Calculated properties

At the DFT-LDA level, Hf2Co6C (Fm-3m) (no spin) shows a DOS within ~0.2 eV of E_F of 0.966 states/eV per atom.
According to DFT (PBEsol), TiRh₄Al₅ intermetallic (P4/mmm, tetragonal) ((001) plane strained biaxially by -2.25%) has a DOS within ~0.2 eV of E_F of 0.316 states/eV per atom, an E_strained − E_unstrained of 11.55 meV atom⁻¹ and a direction-averaged in-plane stress σ_ip (positive for tension) of -5.911 GPa.
According to WC, CoNiAs (F-43m) has a DOS within ~0.2 eV of E_F of 0.794 states/eV per atom and an avg. Fermi velocity v_F of 3.104 10⁵ m/s.
At the TM level, UZnGa intermetallic (P6₃/mmc, hexagonal) shows a DOS within ~0.2 eV of E_F of 1.222 states/eV per atom, a spin polarization around the Fermi energy of 35.59 % and a largest local magnetic moment (spin contribution) of 2.445 μB.
At the DFT (PBEsol) level, Ti5In (Cmmm) (+0.75% uniaxial strain along [010]) shows a DOS within ~0.2 eV of E_F of 1.341 states/eV per atom, an E_strained − E_unstrained of 0.017 meV atom⁻¹ and a uniaxial stress (tension positive) of 0.376 GPa.
At the DFT-LDA level, BaPdBi2 (Cmcm) (on the lattice of BaNiBi2) shows a DOS within ~0.2 eV of E_F of 0.284 states/eV per atom.
According to HSEsol, TaMnAl2 (P4/mmm) (on the lattice of VMnAl2) has a DOS within ~0.2 eV of E_F of 0.303 states/eV per atom, a spin polarization around the Fermi energy of -37.46 % and a largest local magnetic moment (spin contribution) of 3.423 μB.
At the PBEsol+SOC level, the sodium zirconium chloride NaZr₂Cl₆ (P-31m, trigonal) shows a DOS within ~0.2 eV of E_F of 0.949 states/eV per atom.
According to WC, Co₄CuAg intermetallic (P4/mmm, tetragonal) has a DOS within ~0.2 eV of E_F of 0.938 states/eV per atom, a spin polarization around the Fermi energy of -62.82 % and a largest local magnetic moment (spin contribution) of 1.650 μB.
According to r2SCAN meta-GGA, NbPt intermetallic (P2/m, monoclinic) (same cell size and shape as NbRh) has a DOS within ~0.2 eV of E_F of 0.582 states/eV per atom.
According to DFT (PBEsol), dinickel boride (I4/mcm, tetragonal) has a DOS within ~0.2 eV of E_F of 0.607 states/eV per atom.
At the GAM level, RuNb₃C₂N₂ (P3m1, trigonal) shows a DOS within ~0.2 eV of E_F of 0.479 states/eV per atom.
At the TM level, BaAu₂AlSn intermetallic (P4/nmm, tetragonal) (P = 1.5 GPa) shows a DOS within ~0.2 eV of E_F of 0.564 states/eV per atom.
At the WC level, FeIr₄Mg₃ intermetallic (P4/mmm, tetragonal) shows a DOS within ~0.2 eV of E_F of 0.685 states/eV per atom, a spin polarization around the Fermi energy of 40.33 % and a largest local magnetic moment (spin contribution) of 2.776 μB.
At the WC level, Sc₃Cu₂Hg intermetallic (P4/mmm, tetragonal) shows a DOS within ~0.2 eV of E_F of 0.739 states/eV per atom.
According to GFN1-xTB (tight binding), InB₃N₂P₂ (Pm, monoclinic) (remark: doubtful: it relaxed to a cell whose proportions differ from the given one's by over 8%) has a DOS within ~0.2 eV of E_F of 0.257 states/eV per atom.
At the vdW-DF-C09 level, CrPd₂Zn₆ intermetallic (C2/m, monoclinic) (same cell size and shape as CrPd₂Au₆) shows a DOS within ~0.2 eV of E_F of 0.391 states/eV per atom, a spin polarization around the Fermi energy of 6.92 % and a largest local magnetic moment (spin contribution) of 3.736 μB.
At the HSE06 hybrid DFT level, NiV2Se6 (C2/m) shows a DOS within ~0.2 eV of E_F of 0.171 states/eV per atom.
At the vdW-DF2 level, the molybdenum cobalt boride MoCo₃B₂ (P6/mmm, hexagonal) (same cell size and shape as NbCo₃B₂) (remark: doubtful) shows a DOS within ~0.2 eV of E_F of 0.893 states/eV per atom.
According to rVV10, Mn₄Fe₃Ni intermetallic (I4/mmm, tetragonal) has a DOS within ~0.2 eV of E_F of 1.078 states/eV per atom, a spin polarization around the Fermi energy of 60.00 %, a modulus of rigidity (Hill average) of 91.90 GPa, a Young's modulus (Voigt–Reuss–Hill average) of 237.9 GPa, a c11 of 350.1 GPa and a c12 of 65.56 GPa.
At the v2-sregTM level, YbPd₂ intermetallic (Fd-3m, cubic) shows a DOS within ~0.2 eV of E_F of 0.611 states/eV per atom.
At the DFT (PBEsol) level, the strontium platinum aluminum germanide SrPt₂AlGe (P4/nmm, tetragonal) (same cell size and shape as SrPt₂SnGe) shows a DOS within ~0.2 eV of E_F of 0.573 states/eV per atom.
At the optB88-vdW level, the copper nickel molybdenum oxide Cu₂NiMoO₆ (R3, rhombohedral) (same cell size and shape as Mn₂NiMoO₆) shows a DOS within ~0.2 eV of E_F of 0.839 states/eV per atom, a spin polarization around the Fermi energy of 13.19 % and a largest local magnetic moment (spin contribution) of 1.224 μB.
According to r2SCAN meta-GGA, K2Al2O2TeS (Pmm2) has a DOS within ~0.2 eV of E_F of 0.164 states/eV per atom.
According to r2SCAN meta-GGA, the chromium copper telluride CrCu₃Te₄ (P-43m, cubic) has a DOS within ~0.2 eV of E_F of 0.436 states/eV per atom, a spin polarization around the Fermi energy of 28.06 % and a largest local magnetic moment (spin contribution) of 2.436 μB.
At the r2SCAN+SOC level, LiCuAg₃Zn₄ intermetallic (Imm2, orthorhombic) (+1.5% (010) biaxial strain, out-of-plane dimension fixed) shows a DOS within ~0.2 eV of E_F of 0.260 states/eV per atom.
According to r2SCAN meta-GGA, Ga₄As₃N (Pm-3m, cubic) (remark: doubtful) has a DOS within ~0.2 eV of E_F of 0.452 states/eV per atom.
According to HSE06 hybrid DFT, Ti₂V₂C₃N (R-3m, rhombohedral) has a DOS within ~0.2 eV of E_F of 0.315 states/eV per atom.
According to DFT (PBEsol), Ni₆AgAu intermetallic (P4/mmm, tetragonal) (moments aligned ferromagnetically) has a DOS within ~0.2 eV of E_F of 1.509 states/eV per atom, a spin polarization around the Fermi energy of -75.86 % and a largest local magnetic moment (spin contribution) of 0.564 μB.
At the optPBE-vdW level, Y₂Fe₂In intermetallic (Cmmm, orthorhombic) shows a DOS within ~0.2 eV of E_F of 0.983 states/eV per atom.
At the rSCAN level, Nb₂MoRu₄Ag intermetallic (P4/mmm, tetragonal) (-3% (001) biaxial strain, out-of-plane dimension fixed) shows a DOS within ~0.2 eV of E_F of 0.732 states/eV per atom.
At the r2SCAN meta-GGA level, Al₅N₃As₂ (R3m, rhombohedral) shows a DOS within ~0.2 eV of E_F of 0.268 states/eV per atom.